Computed values

tetragonal Pt8Zr in I4/mmm, No. 139 by DFT-r2SCAN -> second-order elastic constant C33 334.6 GPa, second-order elastic constant C44 107.7 GPa, Voigt-Reuss-Hill Poisson ratio ν_VRH 0.349, longitudinal sound velocity vl (polycrystalline) 4.353 km s⁻¹, polycrystalline shear wave velocity 2.098 km s⁻¹, Debye temperature ΘD from the average sound velocity 280.2 K
tetragonal BaPt3B in P4mm, No. 99 by DFT-r2SCAN -> cell volume per atom 17.5 A^3/atom
hexagonal CdTe in P6_422, No. 181 by DFT-PBEsol -> E_f -0.30 eV/atom [measured: CdTe (sphalerite, F-43m): formation enthalpy = -24.3 kcal/mol]
tetragonal CrPd9Ag2 in P4/mmm, No. 123, antiferromagnetic order between adjacent (001) planes by DFT-r2SCAN -> a 3.941 angstrom, c lattice constant 11.79 angstrom, density 11.11 g cm⁻³, average nearest-neighbor distance 2.759 angstrom
trigonal ZrSiC2 in P3m1, No. 156 by DFT (LDA) -> calculated minimum vertical band gap 0.267 eV
orthorhombic Ge2N2O in Cmc2_1, No. 36 by PBE0@PBE -> calculated bandgap energy 5.03 eV
rhombohedral Sr3NiO4 in R-3c, No. 167 by DFT-HSE06 -> magnetic moment per atom 0.25 μB per atom
orthorhombic AgNa4Cl5 in Immm, No. 71, in the KNa4Cl5 lattice by r2SCANh -> calculated bandgap energy 4.06 eV
tetragonal NiIrCu6 in P4/mmm, No. 123, ε_biax = -1% in the (001) plane by DFT-PBEsol -> density of electronic states g(E) within roughly 0.2 eV on either side of the Fermi level 0.751 states/eV per atom, strain energy Es 0.837 meV per atom, mean in-plane normal stress in the tension-positive convention -0.993 GPa
monoclinic Mo16AgAu in C2/m, No. 12, under uniaxial strain of +0.8% in the [100] direction by PET-MAD-S 1.6 (machine-learned potential) -> strain energy Es 0.594 meV per atom, uniaxial normal stress (compression negative) 1.523 GPa
monoclinic InAsS2 in C2/m, No. 12 by vdW-DF3-opt1 (remark: doubtful: it includes the strain energy of another functional's geometry) -> E_f -0.41 eV/atom
YGaSiGe in P4/mmm by WC -> density of electronic states g(E) within roughly 0.2 eV on either side of the Fermi level 0.398 states/eV per atom
monoclinic C7H3F2As in P2_1/m, No. 11, under an applied pressure of 2 GPa by HSE06+BSE -> lowest direct exciton binding energy 1.274 eV, lowest dipole-allowed exciton energy 2.242 eV
AlB4N5 in I-4m2, -1% biaxial strain in the (100) plane by DFT (LDA) -> calculated minimum vertical band gap 3.458 eV
monoclinic HfSnPt2S8 in P2/m, No. 10 by rSCAN -> effective mass of electrons 0.48 m0
orthorhombic CrBrI2 in Amm2, No. 38 by PBEsol+SOC (remark: not the ground state) -> largest on-site spin moment 2.987 μ_B, largest orbital moment magnitude on any atom 0.060 μ_B
Ti3Ir in P4/mmm by GAM -> bulk elastic modulus 156 GPa
rhombohedral Ag2SnCl6 in R-3, No. 148, ε_biax = -3% in the (0001) plane, all other strains zero by DD-PBE0 -> calculated bandgap energy 3.89 eV
trigonal ScAl3S4F4 in P3m1, No. 156, in the Al3GaS4F4 lattice by DFT (LDA) -> effective mass of electrons 0.97 m0
CSe2 in Pbcn by DD-r2SCANH -> calculated minimum vertical band gap 4.266 eV
monoclinic C7H6P2 in P2_1, No. 4 by TASK (remark: doubtful) -> effective mass of electrons 3.74 m0
orthorhombic CuAg3Mo2Te8 in F222, No. 22, ε_biax = +2% in the (010) plane, all other strains zero by GW (G₀W₀@r2SCAN) -> calculated bandgap energy 0.86 eV
tetragonal LaCrCl2F4 in I4/mmm, No. 139, NM calculation by DFT-r2SCAN -> cell volume per atom 22.6 A^3/atom
rhombohedral LaYO3 in R-3, No. 148, under an applied pressure of 9 GPa by DD-r2SCANH -> calculated minimum vertical band gap 6.795 eV